Simulation summary

Crystal	Space group	Theory	Mean distance d_avg of the 2 nearest atoms from the Bi site [Å]
GeBiS	C2/m	r2SCAN+rVV10	2.784